Simulation summary

crystal	symmetry	case	theory	remark	low-frequency dielectric constant	expt.
MgO₄Zn₃	Amm2, orthorhombic	-1% uniaxial strain along [010]	PBE	doubtful	8.6	-
GeHfO₄	Cmmm, orthorhombic	+2% biaxial strain in the (001) plane, other dimensions held	LDA	-	21.8	-
ZrGeO4	P-421m	-	PBEsol	-	41.9	-
LaLuO₃	P3m1, trigonal	+1.6% uniaxial strain along [0001], other dimensions held	PBE	-	24.9	unstrained LaLuO3 (perovskite, Pnma): static permittivity 22 (single crystal)
KHF2	I4/mcm	+1.5% uniaxial strain along [100], other dimensions held	LDA	-	5.3	-
rutile O₂Ti	-	-	r2SCAN	-	466.0	static permittivity 173 (rutile, single crystal, along the principal crystal axis)
AlInN₄Sc₂	P-4m2, tetragonal	+1.5% biaxial strain in the (001) plane, other dimensions held	PBEsol	-	12.5	-
HfSn3O8	Pmmm	+4.5% biaxial strain in the (010) plane	PBEsol	doubtful	21.8	-